r2SCAN+rVV10 run on Pca2_1 ZrO₂ (011) slab in vacuum (6 cation layers), polar axis c, 1×2 cell, with 1 × (O²⁻ added on the positive face and O²⁻ taken off on the negative face) per 76 Å² cell (remark: not checked against measurements) finished: interplanar spacing of cation planes 1 and 2, indexed from the surface the polarization points toward = 1.477 Å, interplanar spacing of cation planes 2 and 3, indexed from the surface the polarization points toward = 1.908 Å, interplanar spacing of cation planes 3 and 4, indexed from the surface the polarization points toward = 1.714 Å, interplanar spacing of cation planes 4 and 5, indexed from the surface the polarization points toward = 2.012 Å, interplanar spacing of cation planes 5 and 6, indexed from the surface the polarization points toward = 1.495 Å
r2SCAN+rVV10 run on substrate-free Hf₀.₅Zr₀.₅O₂ film 8 cation layers thick, cut parallel to the (-101) plane of the monoclinic P21/c crystal, Hf and Zr in alternate planes, 1×2 cell, bare (remark: not checked against measurements) finished: vertical distance from cation layer 1 to cation layer 2, counted from the surface and averaged over the upper and lower faces = 1.732 Å, vertical distance from cation layer 2 to cation layer 3, counted from the surface and averaged over the upper and lower faces = 1.860 Å, vertical distance from cation layer 3 to cation layer 4, counted from the surface and averaged over the upper and lower faces = 2.009 Å, vertical distance from cation layer 4 to cation layer 5, counted from the surface and averaged over the upper and lower faces = 1.902 Å
r2SCAN+rVV10 run on a free-standing (112) film of 8 cation layers cut from tetragonal (P42/nmc) HfO2, indexed on a 3.6 × 3.6 × 5.2 Å cell, with 2 H2O taken up on each face per 36 Å² cell (remark: not checked against measurements; it may have no barrier to the lower form; only metastable) finished: vertical distance from cation layer 1 to cation layer 2, counted from the surface and averaged over the upper and lower faces = 1.667 Å, vertical distance from cation layer 2 to cation layer 3, counted from the surface and averaged over the upper and lower faces = 1.865 Å, vertical distance from cation layer 3 to cation layer 4, counted from the surface and averaged over the upper and lower faces = 1.799 Å, vertical distance from cation layer 4 to cation layer 5, counted from the surface and averaged over the upper and lower faces = 1.805 Å